First-principles data

formula & symmetry & case & method & result & experiment \\
\hline
trigonal La$_{3}$RhAg$_{2}$In$_{3}$ & P31m & Zn substitutional on In, substituted fraction x = 1/9 & DFT (r2SCAN) & lattice constant a 7.588 Å; c-axis lattice parameter 4.498 Å; doped-site bond distance d$_{avg}$, averaged over the 12 nearest neighbours 3.193 Å; relative change in volume per atom -0.943 % & - \\
La3CoBi & R-3m & In substituting for Bi, 1 in 7 & DFT (r2SCAN) & lattice constant a 7.516 Å; c-axis lattice parameter 9.200 Å; doped-site bond distance d$_{avg}$, averaged over the 12 nearest neighbours 3.716 Å; relative change in volume per atom -0.039 % & - \\
YAg2Al & Fm-3m & - & DFT (r2SCAN) & lattice constant a 6.800 Å; ρ$_{calc}$ 7.005 g/cm3; average nearest-neighbor distance ⟨d$_{NN}$⟩ 2.945 Å; minimum nearest-neighbour distance 2.945 Å & - \\
Sc4SnN2S & P-6m2 & - & DFT (r2SCAN) & lattice constant a 3.329 Å; c-axis lattice parameter 13.05 Å & - \\
trigonal Y$_{3}$IrAl$_{3}$SnGe & P3 & - & DFT (r2SCAN) & lattice constant a 7.110 Å; c-axis lattice parameter 4.264 Å & - \\
tetragonal ScZrTi$_{2}$P$_{2}$ & I4mm & - & DFT (r2SCAN) & lattice constant a 3.707 Å; c-axis lattice parameter 14.42 Å & - \\
orthorhombic InGa$_{4}$AlP$_{6}$ & Pmm2 & Sn substitutional on Ga (site 2 of 4), substituted fraction x = 1/8 & DFT (r2SCAN) & lattice constant a 3.940 Å; lattice parameter b 3.933 Å; c-axis lattice parameter 16.75 Å; doped-site bond distance d$_{avg}$, averaged over the 4 nearest neighbours 2.540 Å; relative change in volume per atom 2.228 % & - \\
tetragonal Sr$_{5}$Cu$_{2}$O$_{8}$ & I4/mmm & - & DFT (r2SCAN) & lattice constant a 8.067 Å; c-axis lattice parameter 6.518 Å & - \\
trigonal Ga$_{2}$AlN$_{2}$As & P3m1 & - & DFT (r2SCAN) & lattice constant a 3.402 Å; c-axis lattice parameter 17.15 Å & - \\
rhombohedral Cu$_{2}$SnCl$_{6}$ & R-3 & - & HSE06+D3 & lattice constant a 6.411 Å; c-axis lattice parameter 18.36 Å; ρ$_{calc}$ 3.495 g/cm3; average nearest-neighbor distance ⟨d$_{NN}$⟩ 2.280 Å; mean spacing of neighbouring layers 6.120 Å & - \\
orthorhombic YAlGeO$_{5}$ & Pbam & Pb substitutional on Al, substituted fraction x = 1/4 & DFT (r2SCAN) & lattice constant a 7.382 Å; lattice parameter b 8.448 Å; c-axis lattice parameter 5.771 Å; doped-site bond distance d$_{avg}$, averaged over the 6 nearest neighbours 2.216 Å; relative change in volume per atom 6.262 % & - \\
alpha-PbO2-type SnO$_{2}$ & Pbcn & As substitutional on Sn, substituted fraction x = 1/8 & DFT (r2SCAN) & lattice constant a 4.711 Å; lattice parameter b 5.726 Å; c-axis lattice parameter 5.220 Å; doped-site bond distance d$_{avg}$, averaged over the 6 nearest neighbours 1.964 Å; relative change in volume per atom -1.081 % & - \\
tetragonal LaAu$_{2}$ZnGa & I-4m2 & Ni substitutional on Au, substituted fraction x = 1/10 & DFT (r2SCAN) & lattice constant a 4.350 Å; c-axis lattice parameter 10.90 Å; doped-site bond distance d$_{avg}$, averaged over the 5 nearest neighbours 2.414 Å; relative change in volume per atom -1.819 % & - \\
Ca2InBi5 & I4/mmm & - & DFT (r2SCAN) & lattice constant a 7.156 Å; c-axis lattice parameter 9.401 Å & - \\
willemite (Zn$_{2}$SiO$_{4}$) & - & Ga substitutional on Zn (site 2 of 2), substituted fraction x = 1/12 & DFT (r2SCAN) & lattice constant a 13.95 Å; c-axis lattice parameter 9.315 Å; doped-site bond distance d$_{avg}$, averaged over the 4 nearest neighbours 1.866 Å; relative change in volume per atom 0.559 % & - \\
tetragonal In$_{2}$GaSb$_{3}$ & P-4m2 & - & DFT (r2SCAN) & lattice constant a 4.532 Å; c-axis lattice parameter 19.31 Å; ρ$_{calc}$ 5.565 g/cm3; average nearest-neighbor distance ⟨d$_{NN}$⟩ 2.759 Å; average distance between Sb and its 4 nearest neighbours 2.781 Å & - \\
Ca2Zn7Al & P-4m2 & Ta substituting for Ca, 1 in 8 & DFT (r2SCAN) & lattice constant a 4.038 Å; c-axis lattice parameter 11.08 Å; doped-site bond distance d$_{avg}$, averaged over the 16 nearest neighbours 3.201 Å; relative change in volume per atom -2.937 % & - \\
rhombohedral Sc$_{13}$Cu$_{12}$BO$_{26}$ & R-3 & - & DFT (r2SCAN) & lattice constant a 11.69 Å; c-axis lattice parameter 16.82 Å & - \\
TiZnGa & P63/mmc & Cd substituting for Zn, 8.33% Cd & DFT (r2SCAN) & lattice constant a 4.222 Å; c-axis lattice parameter 5.939 Å; doped-site bond distance d$_{avg}$, averaged over the 3 nearest neighbours 2.514 Å; relative change in volume per atom 1.410 % & - \\
orthorhombic ordered La$_{2}$AsTe$_{0.5}$S$_{0.5}$ & Imma & - & DFT (r2SCAN) & lattice constant a 8.735 Å; lattice parameter b 8.820 Å; c-axis lattice parameter 12.41 Å; ρ$_{calc}$ 6.008 g/cm3; average nearest-neighbor distance ⟨d$_{NN}$⟩ 3.052 Å; minimum nearest-neighbour distance 3.000 Å & - \\
Sr$_{2}$PdIn$_{2}$ & - & (001) slab, roughly 11 angstroms thick, using the ordered phase's crystallographic axes & DFT-PBEsol & lattice constant a 4.431 Å; lattice parameter b 11.78 Å; average nearest-neighbor distance ⟨d$_{NN}$⟩ 2.942 Å; distance between the outermost atomic planes 8.247 Å & - \\
rhombohedral InGa$_{6}$P$_{7}$ & R3m & Zn substitutional on Ga (site 1 of 6), substituted fraction x = 1/18 & DFT (r2SCAN) & lattice constant a 3.895 Å; c-axis lattice parameter 66.99 Å; doped-site bond distance d$_{avg}$, averaged over the 4 nearest neighbours 2.357 Å; relative change in volume per atom -0.225 % & - \\
tetragonal YZnNiGe$_{2}$ & I-4m2 & Hf substitutional on Y, substituted fraction x = 1/5 & DFT (r2SCAN) & lattice constant a 3.977 Å; c-axis lattice parameter 10.39 Å; doped-site bond distance d$_{avg}$, averaged over the 16 nearest neighbours 3.154 Å; relative change in volume per atom -1.892 % & - \\
rhombohedral Li$_{4}$CuCl$_{5}$ & R3m & Hg substitutional on Li (site 3 of 4), substituted fraction x = 1/16 & DFT (r2SCAN) & lattice constant a 3.876 Å; c-axis lattice parameter 47.79 Å; doped-site bond distance d$_{avg}$, averaged over the 4 nearest neighbours 2.774 Å; relative change in volume per atom 2.675 % & - \\
rhombohedral Ga$_{4}$Al$_{3}$N$_{7}$ & R3m & O substitutional on N (site 1 of 7), doped with 4.76% oxygen & DFT (r2SCAN) & lattice constant a 3.149 Å; c-axis lattice parameter 54.14 Å; doped-site bond distance d$_{avg}$, averaged over the 4 nearest neighbours 2.011 Å; relative change in volume per atom 0.750 % & - \\
monoclinic PtV$_{2}$Te$_{6}$ & C2/m & - & r²SCAN+D3(BJ) & lattice constant a 13.79 Å; lattice parameter b 3.848 Å; c-axis lattice parameter 9.026 Å; ρ$_{calc}$ 7.576 g/cm3; average nearest-neighbor distance ⟨d$_{NN}$⟩ 2.666 Å; interaxial angle β in the conventional cell 103.6 ° & - \\
monoclinic ordered In$_{0.5}$Ga$_{0.25}$Al$_{0.25}$As & Pm & P substitutional on As (next to 1 Ga and 3 In), substituted fraction x = 1/16 & DFT (r2SCAN) & lattice constant a 6.841 Å; lattice parameter b 4.142 Å; c-axis lattice parameter 7.173 Å; doped-site bond distance d$_{avg}$, averaged over the 4 nearest neighbours 2.491 Å; relative change in volume per atom -0.670 % & - \\
Mg2Sc2Au3Zn & P-4m2 & Pb substituting for Mg, 1 in 8 & DFT (r2SCAN) & lattice constant a 4.703 Å; c-axis lattice parameter 6.659 Å; doped-site bond distance d$_{avg}$, averaged over the 8 nearest neighbours 3.020 Å; relative change in volume per atom 1.420 % & - \\
MgPtP & Pmc21 & O substituting for P (site 1 of 2), 1 in 8 & DFT (r2SCAN) & lattice constant a 3.594 Å; lattice parameter b 8.435 Å; c-axis lattice parameter 6.505 Å; doped-site bond distance d$_{avg}$, averaged over the 3 nearest neighbours 2.124 Å; relative change in volume per atom -3.553 % & - \\
hexagonal HfMn$_{2}$ & P6$_{3}$/mmc & - & DFT-PBEsol & lattice constant a 4.832 Å; c-axis lattice parameter 8.025 Å; ρ$_{calc}$ 11.80 g/cm3; average nearest-neighbor distance ⟨d$_{NN}$⟩ 2.533 Å; minimum nearest-neighbour distance 2.354 Å & a = 5.007, c = 8.237 Å (MgZn2 type (C14)) \\
In2Ga2Al2P3N3 & Pmm2 & - & DFT (r2SCAN) & lattice constant a 3.685 Å; lattice parameter b 3.545 Å; c-axis lattice parameter 15.33 Å; ρ$_{calc}$ 4.626 g/cm3; average nearest-neighbor distance ⟨d$_{NN}$⟩ 2.122 Å; average distance between N and its 4 nearest neighbours 2.092 Å & - \\
Mo3Se4 & R-3 & Cu substituting for Mo, 1 in 12 & DFT (r2SCAN) & lattice constant a 9.707 Å; c-axis lattice parameter 11.15 Å; doped-site bond distance d$_{avg}$, averaged over the 9 nearest neighbours 2.658 Å; relative change in volume per atom -2.705 % & - \\